First-principles data

r²SCAN+rVV10 run on substrate-free HfO₂ film 6 cation layers thick, cut parallel to the (001) plane of the monoclinic P21/c crystal, 2×1 cell, bare, doped with 1 Al for Hf and 1 interstitial H per 53 Å² cell, dopants in the middle layers (remark: not checked against measurements) finished: mean effective coordination number of Al = 5.6, mean bond length of Al = 1.934 Å, mean Bader charge of Al = 2.52 e, shortest distance from Al to H = 2.30 Å, mean change in the bond vectors far from the dopants = 0.02 Å